formula, symmetry, method, energy offset between the first and second valence bands [eV]
Cs3Ca2At2Br5, I4/mmm, r2SCAN+rVV10, 0.00
Ba4YCuW2O12, P4/mmm, r²SCAN, 0.03
Fr4RbBr5, Immm, r2SCAN+rVV10, 0.00
Mg2InSbN4, Pmn2_1, r²SCAN, 0.00